Simulation summary

At the DFT (r2SCAN) level, vacancy-mediated migration of Y in Al2Cu (I4/mcm, tetragonal) (on Al's site, paired with a vacancy of Al) shows a local magnetic moment on Y in the transition state of 0 μ_B, a saddle-point relaxation volume of 9.9 Å^3, a minimum Y-Cu distance at the transition state of 2.87 Å and a minimum Y-Al distance at the transition state of 2.92 Å.